* LaRh2CoGa4 [R-3m], (11-20) surface, 4.2 Å film: HSE06 (remark: doubtful: it includes the strain energy of another functional's geometry) surface formation energy 1.39 J/m²
* AlAg(100) surface [C2/m], 8.2 Å slab: PBEsol surface formation energy 1.21 J/m²
* Al₄Zn₄Mg₅(101) surface [I4/m], 11.3 Å slab: SOGGA (remark: doubtful: it includes the strain energy of another functional's geometry) surface formation energy 1.03 J/m²
* AgSr₈(001) surface [I4/mmm], 4.4 Å slab: r2SCAN surface formation energy 0.37 J/m²
* La2CoAlO6 [R-3], (11-20) surface, 8.0 Å film: r2SCAN surface formation energy 1.55 J/m²
* PbFCl-type BaFCl(100) surface, 4.4 Å slab: SevenNet-l3i5 (machine-learned potential) surface formation energy 0.27 J/m²
* ordered Zr₀.₅Ti₀.₅C(112̄0) surface [R3̄m], 9.5 Å slab: r2SCAN surface formation energy 3.42 J/m²
* InTi₂N MAX phase(101̄0) surface, 5.3 Å slab: HISS (remark: doubtful: it includes the strain energy of another functional's geometry) surface formation energy 2.19 J/m²
* PdRb₂SSe(100) surface [Cmc2₁], 3.7 Å slab: MS-PBEl (remark: doubtful: it includes the strain energy of another functional's geometry) surface formation energy 0.39 J/m²
* PtB (platinum monoboride) [P3̄m1], (112̄0) face, 7.7 Å slab: HSE06 (remark: doubtful: it includes the strain energy of another functional's geometry) surface formation energy 2.00 J/m²
* Ni₄Co₃Mo(100) surface [I4/mmm], 5.2 Å slab: r2SCAN surface formation energy 2.59 J/m²
* Co₃Fe(101̄0) surface [P3̄m1], 4.2 Å slab: SevenNet-l3i5 (machine-learned potential) surface formation energy 2.03 J/m²
* Sc₅Si₃(101) surface [I4/mcm], 11.9 Å slab: r2SCAN surface formation energy 1.36 J/m²
* Ni₃PtCo₃(0001) surface [P6₃/m], 6.1 Å slab: EAM (force field) surface formation energy 2.11 J/m²
* AgAuMn(110) surface [I4mm], 4.7 Å slab: PET-OMat-S (machine-learned potential) surface formation energy 0.87 J/m²
* PbSnSe2 [Cmmm], (001) surface, 15.1 Å film: HISS (remark: doubtful: it includes the strain energy of another functional's geometry) surface formation energy 0.18 J/m²